Calculated properties

Mn₃MoRu₂ in P4/mmm, no. 123 | DFT-PBEsol (remark: doubtful) | lowest zone-center optical phonon frequency (negative if imaginary) 122.5 cm^-1
YAu₅ in F-43m, no. 216 | hybrid DFT (HSE06) | average volume per atom 20 Å^3/atom
Nb5Pb3 in Cmmm | hybrid DFT (HSE06) | average volume per atom 20 Å^3/atom
dicalcium silicate (Ca₂SiO₄) in P2₁/m, no. 11 | DFT-PBEsol | calculated Eg 4.3 eV
CaMg5P4 in P-3m1 | PBEsol+D3 | average volume per atom 20 Å^3/atom
IrPt₂Al₂ in P-3m1, no. 164, under 5 GPa | hybrid DFT (HSE06) | lowest zone-center optical phonon frequency (negative if imaginary) 131.7 cm^-1
K₃BO₃ in P6₃/m, no. 176, using the Tl₃BO₃ cell parameters | DFT (r2SCAN) | average distance from each atom to its closest neighbor 1.837 Å | mean distance between the potassium site and the 3 closest atoms 2.558 Å
BaPt3B2 in P6/mmm | r2SCAN+SOC | density of states within about 0.2 eV of the Fermi energy 0.379 states/eV per atom
LiLa₂NbO₆ in P2₁/c, no. 14 | r2SCAN+D3(BJ) | static εr 32
Sr₂PdPtPb₆ in Amm2, no. 38 | hybrid DFT (HSE06) | formation energy from the elements -0.5 eV/atom
Ti2MoNi in Cmmm | hybrid DFT (HSE06) | calculated Eg 0.0 eV
Ge4SSeTe2 in R3m | DFT (r2SCAN) (remark: without LO-TO splitting) | highest Γ-point phonon frequency 239 cm^-1
sodium cadmium phosphate (NaCdPO₄) in I-4, no. 82, -3% equibiaxial strain in (100) | DFT (r2SCAN) | lowest zone-center optical phonon frequency (negative if imaginary) 95.41 cm^-1 | average ε∞ 2.485 | direction-averaged n(0) 1.576
NbVSe₅ in C2, no. 5 | DFT (r2SCAN) (remark: doubtful: the cell and its end members may not have kept one structure) | mixing energy relative to Nb₂Se₅ and V₂Se₅ in the C2/c structure 95.33 meV per atom
Zr2VW in R-3m | DFT-PBEsol | transverse sound velocity vt of the polycrystalline aggregate 2.041 km s⁻¹ | Debye temperature derived from elastic moduli 260.8 K
TeSe₂ in C2, no. 5, +1.6% uniaxial deformation along [010] | optB86b-vdW (remark: doubtful: it relaxed to a cell whose proportions differ from the given one's by over 8%) | strain energy per atom 0.494 meV per atom | longitudinal stress in uniaxial tension (+) or compression (−) 0.397 GPa